Calculated properties

- gaseous BMeBr2, name: dibromo(methyl)borane: binary-encounter-Bethe (BEB) theory on G0W0 levels//ωB97X-D3(BJ) (remark: not checked against measurements) electron energy at the ionization cross section maximum 64 eV
- gaseous In(vinyl)2, name: divinylindium: binary-encounter-Bethe (BEB) theory on G0W0 levels//ωB97X-D3(BJ) (remark: not checked against measurements) electron energy at the ionization cross section maximum 70 eV
- gaseous SnH3(NHMe), name: trihydrido(methylamido)tin: binary-encounter-Bethe (BEB) theory on G0W0 levels//ωB97X-D3(BJ) (remark: not checked against measurements) electron energy at the ionization cross section maximum 66 eV
- gaseous SiI4, name: silicon tetraiodide: binary-encounter-Bethe (BEB) theory on G0W0 levels//ωB97X-D3(BJ) (remark: not checked against measurements) electron energy at the ionization cross section maximum 53 eV
- gaseous AsCl2Br, name: bromodichloroarsine: binary-encounter-Bethe (BEB) theory on G0W0 levels//ωB97X-D3(BJ) (remark: not checked against measurements) electron energy at the ionization cross section maximum 64 eV
- gaseous AsF, name: arsenic monofluoride: binary-encounter-Bethe (BEB) theory on G0W0 levels//ωB97X-D3(BJ) (remark: not checked against measurements) electron energy at the ionization cross section maximum 75 eV
- gaseous CpH, name: cyclopentadiene: binary-encounter-Bethe (BEB) theory on G0W0 levels//ωB97X-D3(BJ) (remark: not checked against measurements) electron energy at the ionization cross section maximum 72 eV
- gaseous MgH(OEt), name: ethoxohydridomagnesium: binary-encounter-Bethe (BEB) theory on G0W0 levels//ωB97X-D3(BJ) (remark: not checked against measurements) electron energy at the ionization cross section maximum 70 eV
- gaseous GeMe2Br, name: bromodimethylgermanium: binary-encounter-Bethe (BEB) theory on G0W0 levels//ωB97X-D3(BJ) (remark: not checked against measurements) electron energy at the ionization cross section maximum 62 eV
- gaseous Sn(SiCl3)Cl3, name: trichloro(trichlorosilyl)tin: binary-encounter-Bethe (BEB) theory on G0W0 levels//ωB97X-D3(BJ) (remark: not checked against measurements) electron energy at the ionization cross section maximum 68 eV
- gaseous SbMe2(tBu), name: (tert-butyl)dimethylantimony: binary-encounter-Bethe (BEB) theory on G0W0 levels//ωB97X-D3(BJ) (remark: not checked against measurements) electron energy at the ionization cross section maximum 66 eV
- gaseous AlMe3(AsH3), name: (arsine)trimethylaluminium: binary-encounter-Bethe (BEB) theory on G0W0 levels//ωB97X-D3(BJ) (remark: not checked against measurements) electron energy at the ionization cross section maximum 64 eV
- gaseous Si(OMe)3(OtBu), name: (tert-butoxy)trimethoxysilane: binary-encounter-Bethe (BEB) theory on G0W0 levels//ωB97X-D3(BJ) (remark: not checked against measurements) electron energy at the ionization cross section maximum 80 eV
- gaseous Al(SiH3)3, name: tris(silyl)aluminium: binary-encounter-Bethe (BEB) theory on G0W0 levels//ωB97X-D3(BJ) (remark: not checked against measurements) electron energy at the ionization cross section maximum 54 eV
- gaseous SnBrI3, name: bromotriiodotin: binary-encounter-Bethe (BEB) theory on G0W0 levels//ωB97X-D3(BJ) (remark: not checked against measurements) electron energy at the ionization cross section maximum 54 eV
- gaseous SeCl(NEt2), name: chloro(diethylamido)selenium: binary-encounter-Bethe (BEB) theory on Hartree-Fock orbitals with an ωB97M-V threshold (remark: not checked against measurements) electron energy at the ionization cross section maximum 72 eV
- gaseous AlCl(OSiH3), name: chloro(siloxo)aluminium: binary-encounter-Bethe (BEB) theory on G0W0 levels//ωB97X-D3(BJ) (remark: not checked against measurements) electron energy at the ionization cross section maximum 67 eV
- gaseous SnS, name: tin monosulfide: binary-encounter-Bethe (BEB) theory on G0W0 levels//ωB97X-D3(BJ) (remark: not checked against measurements) electron energy at the ionization cross section maximum 50 eV
- gaseous InCl2(NEt2), name: dichloro(diethylamido)indium: binary-encounter-Bethe (BEB) theory on G0W0 levels//ωB97X-D3(BJ) (remark: not checked against measurements) electron energy at the ionization cross section maximum 74 eV
- gaseous CaI2, name: calcium diiodide: binary-encounter-Bethe (BEB) theory on G0W0 levels//ωB97X-D3(BJ) (remark: not checked against measurements) electron energy at the ionization cross section maximum 48 eV
- gaseous C2F5I, name: pentafluoroiodoethane: binary-encounter-Bethe (BEB) theory on G0W0 levels//ωB97X-D3(BJ) (remark: not checked against measurements) electron energy at the ionization cross section maximum 95 eV
- gaseous SiClBr, name: bromochlorosilylene: binary-encounter-Bethe (BEB) theory on G0W0 levels//ωB97X-D3(BJ) (remark: not checked against measurements) electron energy at the ionization cross section maximum 60 eV
- gaseous InCl2(OH2), name: aquadichloroindium: binary-encounter-Bethe (BEB) theory on G0W0 levels//ωB97X-D3(BJ) (remark: not checked against measurements) electron energy at the ionization cross section maximum 73 eV
- gaseous BCl2(NH2), name: aminodichloroborane: binary-encounter-Bethe (BEB) theory on G0W0 levels//ωB97X-D3(BJ) (remark: not checked against measurements) electron energy at the ionization cross section maximum 72 eV